First-principles data

## Hf₃Sb (P6₃/mmc)
GGA-PBE results
lattice constant a: 6.222 Å
lattice constant c: 5.148 Å
density: 12.65 g/cm³
mean distance to the nearest neighbour: 3.083 Å
shortest distance between two atoms: 3.074 Å
experiment: Hf3Sb (Fe3P type, I-4): density = 12.37 g/cm³ (X-ray density, X-ray powder diffraction)